formula & case & method & shortest Ni-Ru distance [Å] & shortest Ni-Al distance [Å] & Bader charge of the Ni solute [e] & expansion normal to the boundary, relative to the clean one [Å] & magnetic moment of the Ni solute [μB] \\
\hline
Ni substituting for Al at the Σ3 (111)[1-10] symmetric tilt grain boundary in CsCl-type RuAl & boundary loaded with 1.62 solute atoms per nm² & r²SCAN & 2.47 & 3.03 & 0.03 & -0.03 & -0.02 \\